Simulation summary

## BeIn2SiO6 (C2)
r²SCAN results
bulk modulus B: 167 GPa